First-principles data

Ta7Nb2Au4C6 (space group P2/m) by r2SCAN -> cell volume per atom 13.9 Å³ per atom
CuMg7Hg23BS32 (space group Cm) by HSEsol -> computed E_gap 0.97 eV
Sr3EuSn12O16 (space group P-6) by r2SCAN (remark: the magnetic order is undecided) -> highest magnetic moment on any atom 6.79 μB, magnetization 0.14 T, energy of the lowest non-ferromagnetic order relative to the ferromagnetic state 0.0 meV per magnetic atom
Cs8Fe8SnSi15O48 (space group P1) by r2SCAN+U -> formation energy from the elements -2.61 eV atom⁻¹
LaInTe (space group P4/nmm) by r2SCAN+rVV10 -> formation energy from the elements -1.17 eV atom⁻¹
MgSiTe3 (space group P-1), (101) facet by r2SCAN+rVV10 -> surface energy σ 0.25 J/m^2
Ti2FeCo3Sn2 (space group Pn-3m) by r2SCAN -> formation energy from the elements -0.29 eV atom⁻¹
CaOs2Ge2 (space group I4/mmm) by r2SCAN -> cell volume per atom 18.1 Å³ per atom